compound, functional, remark, "ΔG_ads (harmonic approximation, 200 °C, 10 Pa) [eV]", "ΔG_ads (harmonic approximation, 300 °C, 10 Pa) [eV]", "ΔG_ads (harmonic approximation, 400 °C, 10 Pa) [eV]"
SiH3CH2CHCH2 on the Ni/Si-terminated (111) surface of NiSi, r²SCAN+rVV10//rev-vdW-DF2, "the same calculation in rev-vdW-DF2 missed its lab check on binding energies; some starts fell apart, so it may be short-lived", -0.54, -0.25, 0.04
CH3CHCHCCH on the Al/Ir-terminated (110) surface of IrAl, optB88-vdW//rev-vdW-DF2, the same calculation in rev-vdW-DF2 missed its lab check on binding energies, -1.07, -0.75, -0.44